Calculated properties

When BaSrMg2S4 (Cm) is calculated with r2SCAN+rVV10, the lowest optical vibration at Γ is 78 cm⁻¹, the highest vibration at Γ, with the longitudinal shift is 443 cm⁻¹ and the mean frequency of the polar vibrations is 120 cm⁻¹.